formula; case; functional; shortest Cu-Al distance from the antisite atom [Å]; shortest Cu-Cu distance from the antisite atom [Å]; Bader charge of the Cu antisite atom [e]; Voronoi volume of the Cu antisite atom [Å³]
Cu substituting for Al at the Σ5 (310)[001] symmetric tilt grain boundary in θ-CuAl2; one antisite atom per 0.91 nm², most stable site; r2SCAN; 2.44; 2.49; -1.36; 12.8